- Σ99 (771)[1-10] symmetric tilt grain boundary in rock-salt MgO: DFT (PBEsol) (remark: from thin grains and few k-points, so it can be tenths of an eV off; a lower structure may exist; may depend on the cell's size) EHO − E_VBM(bulk) 0.51 eV, lowest unoccupied level minus the bulk CBM -0.40 eV